Simulation summary

r2SCAN gives Ni4PtB2S [I4/mcm] an E$_{form}$ of -0.06 eV atom⁻¹.